Calculated properties

a mean-field microkinetic model on rev-vdW-DF2 (worse than guessing on published processes) predicts that thermal ALD of Rh on Rh(100) from Rh(cod)Cp, then O2, then H2 (doses: 10 Pa for 2 s then 100 Pa for 10 s then 100 Pa for 10 s, with 5 s purges, cod: 1,5-cyclooctadiene) (remark: this model missed its lab check; the model has no sink for the precursor's carbon, so any that stays limits growth; saturation is unsure, as dense layers rebuild the surface; no growth of Rh; that may be false, as this functional puts deposition too far uphill) has a net Rh growth per cycle (100 °C) of 0.00 atoms/nm².